First-principles data

formula  space group  case  method  net spin moment [Bohr magnetons per atom]
CrHfP  #189  (101̄0)-oriented surface, d_slab = 22.7 Å  r²SCAN  0.22
CoPtZn2  Fm-3m  (110) surface, 4.2 Å film  r²SCAN  0.48